Calculated properties

With DFT (r2SCAN), we obtain for NbNiPtRu [No. 47] a lightness (L*) of 84, a redness (a*) of 0.00, a CIELAB b* of 1 and a CIE 1976 a,b chroma of 1. Calculations on CuMgPt2 [No. 139] with DFT (r2SCAN) yield a lightness (L*) of 79, a redness (a*) of 4, a CIELAB b* of 1 and a CIE 1976 a,b chroma of 4.